Simulation summary

We ran LAK on r2SCAN geometries on an O atom (of a hydroxyl; neighbours Zn at 1.95 Å (which has 4 O), In at 2.19 Å (6 O); H at 0.963 Å; 0.96 Å from the defect) at interstitial H (charge -1; as a hydroxyl; nearest metals Zn at 2.5 Å, Ga at 2.7 Å, In at 2.9 Å, Ga at 3.3 Å and Ga at 3.6 Å) in a-InGaZnO₄ (low density, 5.24 g/cc) (remark: such values missed their lab check; a learned potential made the glass; metals trap two of the electrons, and in HSE06 such forms are almost never as stable as charge +1; includes a lasting rearrangement of the glass) and found that its ¹⁷O quadrupolar coupling constant C_Q is -7.51 MHz and its asymmetry parameter η of the electric field gradient tensor is 0.74.